Crystal  Symmetry  System  Theory  Remark  Result
InGa4ScN6  Cm, no. 8  -  DFT-PBEsol  -  average nearest-neighbor distance at the 4-coordinate Sc site 2.070 Å
HgCdSeTe  Pmm2, no. 25  keeping the HgZnSeTe lattice  DFT (r2SCAN)  without LO-TO splitting  top zone-centre optical mode 208 cm^-1